At the TASK on r2SCAN+rVV10 geometries level, a polar tetragonal (P4mm) PbTiO3(001) slab between the (001) faces of two short-circuited iridium electrodes (17 cation planes thick, ending in PbO, fcc Ir strained to fit the film, abrupt single-domain model) (remark: not checked against measurements) shows a normal component of the electric field within the film (negative if directed against the polarisation) of 0.5 MV/cm. At the r2SCAN on HSE06 geometries level, a pair made of an O self-interstitial and an O self-interstitial in monoclinic Ga2O3 (charge +1, spin 1/2, about C1 symmetry, nucleus: Ga with 6 O at 1.92 to 2.08 Å, 2.94 Å from the atom with the most spin) (remark: this charge is never the stable one) shows an e²qQ/h for ⁶⁹Ga of -12.1 MHz and a spin density integrated over the atom's Voronoi cell of -0.003 electrons. According to ωB97M(2)//PBE0-D3(BJ), the gas-phase reaction SiH3OC(CF3)(CHC(CF3)(O)) → SiH2OC(CF3)(CHC(CF3)(O)) + H has a ΔH_rxn at 298 K of 173.7 kJ/mol. According to r2SCAN+rVV10, the etch step (*O)SiF3 + HF(g) + HF(g) → *OH + HF(g) + SiF4(g) (HF breaking the last Si-O back bond, with a second HF as the proton's relay; once the site has reacted with 2 HF) on α-cristobalite SiO2(101) with 4.9 F per nm² (1.63 nm² cell) (remark: this method missed its lab check on barriers; a lower adsorbed state, with the proton already passed, may exist) has an E_act (adsorbed reactants → TS) of 1.27 eV. According to transition-state theory on PBE0-D3(BJ), the gas-phase reaction Hf(NHEt)(NMe2)3 → Hf(NH2)(NMe2)3 + C2H4 (remark: not checked against measurements) has a log10 k∞ (s⁻¹) at 200 °C of -16.8, a log10 k∞ (s⁻¹) at 300 °C of -11.5 and a log10 k∞ (s⁻¹) at 400 °C of -7.8. According to r²SCAN, interstitial O in HfZrO4 (space group Pc) (polar orthorhombic phase, Hf and Zr in alternate (001) planes, charge 0, at a 3-fold site of O, C1 symmetry) (remark: the structure may be metastable in r2SCAN) has an O–O bond length at the defect of 1.450 Å and a total spin magnetic moment of 0 μ_B. At the non-spin-polarized r2SCAN+rVV10//rev-vdW-DF2 level, the breakup of surface-bound CH2OH into adsorbed CH2 and OH fragments on the (011) face of PtSi (remark: the same calculation in rev-vdW-DF2 missed its lab check; these minima needn't be the lowest) shows a forward barrier height from the neighboring reactant-side minimum to the saddle point of 0.607 eV and a transition-state energy relative to the local minimum just after it on the reaction path of 1.540 eV. At the ωB97M-V//r2SCAN+rVV10 level, the etch reaction YF3(s) + 3 HCl(g) → YCl3(g) + 3 HF(g) of bulk YF3 (space group Pnma) (remark: only r2SCAN+rVV10 has a lab check's verdict) shows an overall energy of reaction per atom etched of 4.93 eV. At the PBE0-D3(BJ) level, gaseous Hf(MeCp)I3 shows a molecular dipole of 4.36 D, an energy of the highest occupied molecular orbital of -7.18 eV, a calculated ε_LUMO − ε_HOMO of 5.01 eV, a zero-point vibrational energy (ZPVE) of 300.4 kJ/mol, an entropy at 298 K and standard pressure of 508 J/(mol K) and a strongest infrared absorption peak, harmonic wavenumber of 842 cm-1. According to B2GP-PLYP-D3(BJ)//ωB97X-D3(BJ), the gas-phase dissociative ionization e⁻ + SiF(NH2)2 → Si(NH2)2⁺ + F + 2 e⁻ (remark: not checked against measurements) has a thermochemical onset at 0 K of 12.69 eV. According to optB88-vdW//rev-vdW-DF2, the reaction AlH(Me-amd)* → Al(Me-amd)* + H* on Al/Ir-terminated IrAl(110) (Me-amd: N,N'-dimethylacetamidinate) (remark: this method puts whole depositions too far uphill; a bond is so stretched that an adsorbate may be little more than its pieces) has a reaction energy with each species adsorbed separately of -0.04 eV. At the GGA-PBEsol level, Au6/Al(111) (without surface reaction) (remark: the same calculation in r2SCAN+rVV10 missed its lab check; a larger cell may hold a lower, longer shape) shows an energy of the heaped or upright form less the flat-lying form of 0.49 eV. According to a mean-field microkinetic model on RPBE//rev-vdW-DF2 (worse than guessing on published processes), thermal ALD of TiSi2 on Si-terminated C54-TiSi2(111) from Ti(N(CH3)2)2Cl2, then Si2Cl6, then H2 (doses: 10 Pa for 2 s then 100 Pa for 10 s then 100 Pa for 10 s, with 5 s purges) (remark: this model missed its lab check; growth from the precursor alone may be false; the model has no sink for the precursor's carbon, so any that stays limits growth; saturation is unsure, as dense layers rebuild the surface; no growth of TiSi2; that may be false, as this functional puts deposition too far uphill) has a net Si gain per ALD cycle at a substrate temperature of 400 °C of 0.00 atoms/nm² and a net Ti gain per ALD cycle at a substrate temperature of 400 °C of 0.00 atoms/nm². At the r2SCAN on rescaled PBEsol geometries level, a free-standing (10-10) nanofilm (thickness 0.64 nm) of Co (space group P63/mmc) (slab of 6 atomic layers cleaved to leave Co 0.71 Å above the underlying plane on each face) (remark: this method missed its lab check on elements' work functions) shows a workfunction ϕ of 4.71 eV. According to DD-PBE0, amorphous In-Zn-O (In:Zn = 1:5) containing one interstitial O2 molecule (at a void-edge site hosting molecular O2 (S = 1) at q = 0, one O coordinated to Zn at 2.34 Å and the other to no metal) (remark: a learned potential made the glass; not checked against measurements, and a related check on crystals missed; one site in one model; includes a lasting rearrangement of the glass) has a (0/2−) level's depth below the conduction band minimum of 0.66 eV, a (0/−) level's depth below the conduction band minimum of 1.43 eV and a (−/2−) level's depth below the conduction band minimum of -0.11 eV. According to B2GP-PLYP-D3(BJ)//ωB97X-D3(BJ), the gas-phase dissociative electron attachment e⁻ + GaMe(Me-amd) → GaMe + Me-amd⁻ (Me-amd: N,N'-dimethylacetamidinato) (remark: not checked against measurements) has a thermochemical onset at 0 K of 0.68 eV. At the PBEsol on HSE06 geometries level, W on Hf's site in monoclinic HfO2 (space group P21/c) (charge -2, spin 1, about C1 symmetry, nucleus: W with 6 O at 2.03 to 2.36 Å, part of the defect and with the most spin) (remark: transition-metal guests' couplings missed their lab check; this charge is never the stable one; much of the isotropic part may be the PAW potential's error; the PAW potential made test molecules' isotropic parts too large; the orbital term is left out, and may be large; the isotropic part lacks core polarization) shows a ¹⁸³W Fermi contact coupling a_iso of -81.5 MHz. According to RPBE, Ru2Al3 (space group I4/mmm) (Os2Al3-type structure, in tension along [001], other stresses relaxed) has a true stress at 15% tensile strain of 14.3 GPa, a true stress at 17.5% tensile strain of 14.3 GPa, a true stress at 18.8% tensile strain of 14.2 GPa and a true stress at 20% tensile strain of 13.8 GPa. According to r2SCAN+rVV10, the reaction SiH2Cl2(g) → SiH2Cl* + Cl* (dissociative adsorption; SiH2Cl goes to the Si atom and Cl to the Ga atom) at the two atoms of one dimer (bare Si and bare Ga) on H-terminated Si(001)-(2×1) except at the reaction site (periodic surface cell, 2.36 nm²) (remark: this method missed its lab check on barriers) has a barrier height referenced to the adsorbed state of 0.45 eV, an apparent activation energy (TS relative to the separated reactants) of -0.01 eV, a reverse reaction barrier of 1.07 eV and an overall energy barrier (largest rise from any state to a later one) of 0.45 eV. At the RPBE//r2SCAN+rVV10 level, the reaction LiCl* → Li vacancy + LiCl(g) at a top Li atom (originally bonded to 5 F) on LiF(100) surface (1.18 nm^2 surface supercell) (remark: not checked against measurements) shows an energy required for desorption of the etch product of 2.49 eV. According to LAK on r2SCAN geometries, an O atom (bonded to 1 Ga and 2 Zn; 3.09 Å from the defect) at an O vacancy holding one H (charge +1; as H on metal; the missing O was bonded to 2 In, 1 Ga and 1 Zn; nearest metals Zn at 2.0 Å, In at 2.1 Å, Ga at 2.3 Å, In at 2.5 Å and Zn at 3.2 Å) in non-crystalline In–Ga–Zn oxide with [In]:[Ga]:[Zn] = 3:1:2 (remark: such values missed their lab check; a learned potential made the glass) has a ¹⁷O C_Q of 4.70 MHz. According to r²SCAN, a Si dangling-bond trap with three C back-bonds near the nitridated SiO2/4H-SiC interface on the polar faces (0.7 Å into the 4H-SiC from interface 1, the Si face, (0001), of 4H-SiC against nitrided SiO2, total charge 0, reaction: Si• + H2 → Si-H + H) (remark: one path at one site in one model; a doubtful saddle; no saddle lies above both ends; the same calculation in HSE06 missed its lab check) has a transition-state energy relative to the isolated neutral dangling bond and gas-phase H2 of 0.76 eV. According to HISS, an interstitial N2 molecule in amorphous In-Ga oxide (In:Ga = 1:2) (mean over sites beside voids, Fermi level at the conduction band minimum, against N2 gas) (remark: a learned potential made the glass; not checked against measurements; without dispersion) has a defect formation energy, q = 0 of 1.76 eV. At the ωB97X-D3(BJ) level, the product complex (PC) for the ligand exchange MoO2I2(g) + AlH(CH3)2(g) → MoH(O)2I(g) + Al(CH3)2I(g) (singlet spin state) shows a ΔS with respect to the free reactants at 298 K and 1 bar of -175.9 J/(mol K), a r(O–Al) for the extra bond linking the two reactants of 1.81 Å, a Mayer bond order of the additional O–Al bond between the two reactants of 0.72 and a sum of Hirshfeld atomic charges Σq over the fragment from reactant 1 of -0.03 e.